First-principles data

Ru(0001) with 4.0 Cl per nm² on its terrace, etch step *RuO + *Cl → RuOCl(g) (the Ru is an adatom, and takes Cl from the terrace), 1.01 nm² cell; rev-vdW-DF2//r2SCAN+rVV10 (remark: not checked against measurements; the product is barely a minimum); reaction energy (to the adsorbed products, before desorption): 0.40 eV
*CH3CCHC(CH)O + *O → *CH3CCHC(C)O + *OH on Mo(321); optB88-vdW//rev-vdW-DF2 (remark: not checked against measurements); reaction energy (each species adsorbed separately): 0.10 eV